First-principles data

crystal & space group & system & functional & remark & average distance from the impurity site to the 4 nearest atoms [Å] \\
\hline
ZrNiInSe$_{3}$ & Cmcm & Mn substituting for Ni ($\mathrm{Mn_{Ni}}$), sublattice concentration 1/6 & r2SCAN meta-GGA & doubtful & 2.457 \\